Within HSE06 on r²SCAN geometries, an O atom (bonded to 3 In; 2.79 Å from the defect) at an O vacancy holding one H (charge +1; as H on metal; the missing O was bonded to 1 In, 1 Ga and 1 Zn; nearest metals Zn at 1.9 Å, In at 2.1 Å, Ga at 2.7 Å, Zn at 3.4 Å and Zn at 3.4 Å) in low-density a-InGaZnO4 (ρ = 5.53 g/cm³) (remark: such values missed their lab check; a learned potential made the glass; includes a lasting rearrangement of the glass) is found to have a ¹⁷O quadrupole coupling C_Q (eQV_zz/h) of 3.40 MHz.